As measured, MgCu2 (Fd-3m) has a bulk modulus of 87.99 GPa (298 K, adiabatic). With PBEsol, we obtain for C15 MgCu2 a bulk modulus of 105 GPa.